{"formula": "ordered Mg0.6Hg0.4S0.2Te0.8", "sg": "R3m", "xc": "AM05", "remark": "doubtful: it includes the strain energy of another functional's geometry", "formation energy from the elements [eV/atom]": -0.6}
{"formula": "ordered In0.5Al0.5S", "sg": "I-42d", "xc": "LDA", "remark": "doubtful: it relaxed to a cell whose proportions differ from the given one's by over 8%", "formation energy from the elements [eV/atom]": -0.8}
{"formula": "Ba4Ru2SO7", "sg": "C2/m", "xc": "HSE", "formation energy from the elements [eV/atom]": -1.8}
{"formula": "CsSnPBr6", "sg": "P312", "xc": "GGA-PBEsol", "formation energy from the elements [eV/atom]": -0.9}
{"formula": "ordered InP0.2As0.8", "sg": "Imm2", "xc": "MACE-MPA-0 (machine-learned potential)", "formation energy from the elements [eV/atom]": -0.2}
{"formula": "Zr2O", "sg": "P-3m1", "xc": "HSE", "formation energy from the elements [eV/atom]": -1.9}
{"formula": "C8H5BrN2O6", "sg": "P-1", "xc": "LDA", "remark": "doubtful: it includes the strain energy of another functional's geometry", "formation energy from the elements [eV/atom]": -0.4}
{"formula": "Pd2Pb", "sg": "P63/mmc", "xc": "PET-OMat-S (machine-learned potential)", "formation energy from the elements [eV/atom]": -0.2}
{"formula": "RbMgCrI6", "sg": "P312", "xc": "r²SCAN", "formation energy from the elements [eV/atom]": -1.2}
{"formula": "VIr", "sg": "Pm-3m", "xc": "LDA", "remark": "doubtful", "formation energy from the elements [eV/atom]": -0.2}
{"formula": "BaZnCu2P2", "sg": "P-3m1", "xc": "SevenNet-0 (machine-learned potential)", "formation energy from the elements [eV/atom]": -0.5}
{"formula": "NaLa2TlSe3S", "sg": "P1", "xc": "HSE", "formation energy from the elements [eV/atom]": -1.8}
{"formula": "Mg4Sb2N", "sg": "I4/mmm", "xc": "HSE", "formation energy from the elements [eV/atom]": -0.5}
{"formula": "MnGa2BiO8", "sg": "Cmmm", "xc": "HSE", "remark": "doubtful: it includes the strain energy of another functional's geometry", "formation energy from the elements [eV/atom]": -1.3}
{"formula": "Sr2IrAl2", "sg": "C2/m", "xc": "HSE", "formation energy from the elements [eV/atom]": -0.4}
{"formula": "Mg4Pd3Cu", "sg": "Cmcm", "xc": "HSE", "remark": "doubtful: it includes the strain energy of another functional's geometry", "formation energy from the elements [eV/atom]": -0.7}
{"formula": "V2Rh", "sg": "I4/mmm", "xc": "GGA-PBEsol", "formation energy from the elements [eV/atom]": -0.2}
{"formula": "TaAsS", "sg": "Immm", "xc": "PET-MAD-S 1.6 (machine-learned potential)", "formation energy from the elements [eV/atom]": -0.8}
{"formula": "Ag2HgPbS2Te2", "sg": "C2", "xc": "TPSS", "remark": "doubtful: it includes the strain energy of another functional's geometry", "formation energy from the elements [eV/atom]": 0.0}
{"formula": "KBaP", "sg": "F-43m", "xc": "r²SCAN", "formation energy from the elements [eV/atom]": -0.9}
{"formula": "Sn3Cl2Br4", "sg": "P-3m1", "xc": "rVV10", "formation energy from the elements [eV/atom]": -1.1}
{"formula": "SrMg2Ag", "sg": "Cmcm", "xc": "PET-OMat-S (machine-learned potential)", "formation energy from the elements [eV/atom]": -0.2}
{"formula": "PtCo5Al6", "sg": "Cmmm", "xc": "r²SCAN", "formation energy from the elements [eV/atom]": -0.7}
{"formula": "Zr4SnC2Se", "sg": "P-6m2", "xc": "MACE-MPA-0 (machine-learned potential)", "formation energy from the elements [eV/atom]": -1.0}
{"formula": "CeNiSi", "sg": "P63/mmc", "xc": "vdW-DF2", "formation energy from the elements [eV/atom]": -0.7}
{"formula": "Pt6Te5S", "sg": "R32", "xc": "SevenNet-0 (machine-learned potential)", "formation energy from the elements [eV/atom]": -0.2}
{"formula": "Sr2IrBiO6", "sg": "P-1", "xc": "HSE", "remark": "not the ground state; doubtful", "formation energy from the elements [eV/atom]": -1.7}
{"formula": "ordered Co3Al0.5Ga0.5Si2", "sg": "P6/mmm", "xc": "GGA-PBEsol", "formation energy from the elements [eV/atom]": -0.5}
{"formula": "Ba2HgSe2F2", "sg": "P-4m2", "xc": "r²SCAN", "formation energy from the elements [eV/atom]": -2.6}
{"formula": "Na2AlCoO4", "sg": "P2/m", "xc": "GGA-PBEsol", "formation energy from the elements [eV/atom]": -2.0}
{"formula": "NbRh2Cu3Al2", "sg": "P3m1", "xc": "TM", "remark": "doubtful: it includes the strain energy of another functional's geometry", "formation energy from the elements [eV/atom]": -0.2}
{"formula": "Be3Zn4S5Se2", "sg": "R3m", "xc": "r²SCAN", "formation energy from the elements [eV/atom]": -1.0}